Computed values

Compound; Space group; Method; Result
Fr₂Rb₂CuO₂; C2/m, no. 12; r²SCAN+rVV10; "distance between the nearest copper and oxygen atoms 1.80 Å; distance between the nearest rubidium and oxygen atoms 2.77 Å; distance between the nearest francium and oxygen atoms 2.97 Å"
Pd₂SnAs; P2₁/c, no. 14; DFT-r2SCAN; "distance between the nearest palladium and arsenic atoms 2.51 Å; distance between the nearest palladium and tin atoms 2.71 Å"
KCd₂MnBr₈; P1̄, no. 2; r²SCAN+U+rVV10; "distance between the nearest manganese and bromine atoms 2.51 Å; distance between the nearest cadmium and bromine atoms 2.53 Å; distance between the nearest potassium and bromine atoms 3.26 Å"
RbCuAuCl6; P1; r²SCAN+rVV10; "distance between the nearest copper and chlorine atoms 2.19 Å; distance between the nearest gold and chlorine atoms 2.27 Å; distance between the nearest rubidium and chlorine atoms 3.26 Å"
Ca₃Au₁₄Bi; P3m1, no. 156; DFT-r2SCAN; "smallest gold–gold separation d_min 2.75 Å; distance between the nearest calcium and gold atoms 3.20 Å; distance between the nearest gold and bismuth atoms 3.26 Å"
RbKNaH₃; P2₁/m, no. 11; DFT-r2SCAN; "distance between the nearest sodium and hydrogen atoms 2.31 Å; distance between the nearest potassium and hydrogen atoms 2.77 Å; distance between the nearest rubidium and hydrogen atoms 2.93 Å"
Ni₆AuZn₂; C2/m, no. 12; DFT-r2SCAN; "smallest nickel–nickel separation d_min 2.39 Å; distance between the nearest nickel and zinc atoms 2.47 Å; distance between the nearest nickel and gold atoms 2.58 Å"
La₃Mg₄Pt₄; Immm, no. 71; DFT-r2SCAN; "distance between the nearest magnesium and platinum atoms 2.69 Å; distance between the nearest lanthanum and platinum atoms 3.04 Å"
LiCaVF6; P312; r²SCAN+U; "distance between the nearest vanadium and fluorine atoms 1.94 Å; distance between the nearest lithium and fluorine atoms 2.02 Å; distance between the nearest calcium and fluorine atoms 2.27 Å"
MgPdF₄; Cmmm, no. 65; DFT-r2SCAN; "distance between the nearest magnesium and fluorine atoms 1.97 Å; distance between the nearest palladium and fluorine atoms 2.17 Å"
MgZrSn; P4/nmm, no. 129; DFT-r2SCAN; "distance between the nearest zirconium and tin atoms 2.91 Å; smallest magnesium–magnesium separation d_min 2.92 Å"
LiCe2Cl6; P21/c; r²SCAN+U; "distance between the nearest lithium and chlorine atoms 2.43 Å; distance between the nearest cerium and chlorine atoms 2.89 Å"
Sr₂CaMoN₄; Pmn2₁, no. 31; DFT-r2SCAN; "distance between the nearest molybdenum and nitrogen atoms 1.83 Å; distance between the nearest calcium and nitrogen atoms 2.24 Å; distance between the nearest strontium and nitrogen atoms 2.39 Å"
Hf₂ZrNbO; P4/mmm, no. 123; DFT-r2SCAN; "distance between the nearest hafnium and oxygen atoms 2.21 Å; distance between the nearest zirconium and oxygen atoms 2.26 Å; distance between the nearest zirconium and niobium atoms 3.13 Å"
WMo₉; P4/mmm, no. 123; DFT-r2SCAN; "smallest molybdenum–molybdenum separation d_min 2.73 Å; distance between the nearest tungsten and molybdenum atoms 2.73 Å"
Ba₈In₂Ga; C2/m, no. 12; DFT-r2SCAN; "distance between the nearest barium and gallium atoms 3.50 Å; distance between the nearest barium and indium atoms 3.53 Å"